{"formula": "a-HfO2 slab with 6.7 surface OH per nm²", "case": "reaction C2H6ClOSi* + H* → C2H7ClOSi at a full inhibitor layer of dichlorodimethylsilane (bound by SiMe2Cl2 + H* → SiC2H6Cl* + HCl; 3.3 per nm²), 1.19 nm² cell", "xc": "transition-state theory on r2SCAN+rVV10", "remark": "this method missed its lab check on layers' densities and losses; one patch of a glass that a learned potential made", "Arrhenius activation energy for product desorption into the gas phase at 250 °C [eV]": 0.84, "log10 of the prefactor of desorption of the gaseous product in s⁻¹ at 250 °C": 18.3, "decadic logarithm of the rate constant for release of the gaseous product from the surface in s⁻¹ at 250 °C": 10.3}